Task: estimate the HSE06 on r2SCAN+rVV10 geometries result for polar orthorhombic (Pca21) ZrO2 with Sr on 3.12% of the cation sites and compensating vacancies on 1.56% of the O sites ((111) film at -2% biaxial strain, one quasi-random Zr31SrO63 cell, uniform polarization reversal with the polar and spacer layers swapping roles) (remark: not checked against measurements).
Answer: switching barrier 32.8 meV per formula unit

Task: estimate the r2SCAN+rVV10 result for germanium-doped Hf0.5Zr0.5O2 in the polar Pca2_1 phase, Ge on 6.25% of cation sites (ε = 0% (biaxial), (001) film, Hf15Zr15Ge2O64 SQS supercell, uniform P reversal along the tetragonal-mediated path) (remark: not checked against measurements; the tetragonal structure is distorted).
Answer: switching barrier 34.6 meV per formula unit, energy of the reversed state relative to the start, with the dopants left in place 9.9 meV per formula unit and spontaneous polarization (half the charge switched along c) 44.8 μC/cm²

Q: What does DFT-r2SCAN give for the polar Pca2₁ phase of HfO2 with 6.25 cat.% Dy and compensating vacancies on 1.56% of O sites (0 GPa, one Hf30Dy2O63 quasirandom supercell, spatially uniform +P to −P switching, cross-plane oxygen motion through Pbcm) (remark: not checked against measurements)?
A: The switching barrier is 174.3 meV per formula unit, the energy of the reversed state relative to the start, with the dopants left in place is 3.4 meV per formula unit and the spontaneous polarization (half the charge switched along c) is 68.3 μC/cm².

Task: estimate the DFT (LDA) result for wz-ZnO ((0001) thin film, -3% epitaxial strain, lowest unconstrained path found for ferroelectric switching of 48 f.u.) (remark: not checked against measurements).
Answer: switching barrier 84.5 meV per formula unit

Task: estimate the DFT (LDA) result for Gd,Nb-codoped polar orthorhombic ZrO2 (Pca2₁) with 12.5% Gd and 12.5% Nb on the cation sites (0 GPa, one Zr24Gd4Nb4O64 quasirandom supercell, spatially uniform +P to −P switching, cross-plane oxygen motion through Pbcm) (remark: not checked against measurements).
Answer: switching barrier 111.5 meV per formula unit, energy of the reversed state relative to the start, with the dopants left in place 0.8 meV per formula unit and spontaneous polarization (half the charge switched along c) 66.0 μC/cm²

Task: estimate the DFT (LDA) result for Dy-doped wurtzite GaN with Dy on 8.33% of cation sites (zero pressure, single Ga44Dy4N48 SQS realization, lowest switching path found with all atoms free to move independently, 48 f.u.) (remark: not checked against measurements).
Answer: switching barrier 103.1 meV per formula unit

Q: What does r2SCAN+rVV10 give for polar orthorhombic (Pca21) HfO2 with Ba on 3.12% of the cation sites and compensating vacancies on 1.56% of the O sites ((111) film at -3% biaxial strain, one quasi-random Hf31BaO63 cell, lowest unconstrained path found for polarization reversal in 32 formula units) (remark: not checked against measurements)?
A: The switching barrier is 21.6 meV per formula unit.

Q: What does DFT (LDA) give for B-doped wurtzite Al0.67Sc0.33N with B on 16.7% of cation sites ((0001)-oriented film at +1% epitaxial strain, biaxial, one Al24Sc16B8N48 special quasirandom structure, uniform switching through the hexagonal layered (h-BN-type) phase) (remark: not checked against measurements)?
A: The switching barrier is 178.7 meV per formula unit and the energy of the reversed state relative to the start, with the dopants left in place is 55.0 meV per formula unit.

Task: estimate the DFT (LDA) result for B-doped wurtzite AlN with B on 16.7% of cation sites ((0001)-oriented film at -2% biaxial strain, single Al40B8N48 special quasirandom structure, lowest unconstrained polarization-switching path found for 48 formula units) (remark: not checked against measurements).
Answer: switching barrier 88.7 meV per formula unit

Task: estimate the HSE06 on r2SCAN+rVV10 geometries result for polar orthorhombic (Pca21) HfO2 with Te on 3.12% of the cation sites (stress-free, one quasi-random Hf31TeO64 cell, uniform polarization reversal through the tetragonal structure) (remark: not checked against measurements).
Answer: switching barrier 87.1 meV per formula unit

Task: estimate the DFT (LDA) result for wurtzite Al0.67Sc0.33N with compensating vacancies on 2.08% of the cation sites and compensating vacancies on 2.08% of the N sites (stress-free, one quasi-random Al31Sc16N47 cell, uniform polarization reversal through the layered hexagonal structure) (remark: not checked against measurements).
Answer: switching barrier 24.9 meV per formula unit and energy of the reversed state relative to the start, with the dopants left in place -4.7 meV per formula unit

Task: estimate the DFT-PBEsol result for polar orthorhombic (Pca21) Hf0.5Zr0.5O2 with C on 3.12% of the cation sites (stress-free, one quasi-random Zr16Hf15CO64 cell, lowest unconstrained path found for polarization reversal in 32 formula units) (remark: not checked against measurements).
Answer: switching barrier 65.2 meV per formula unit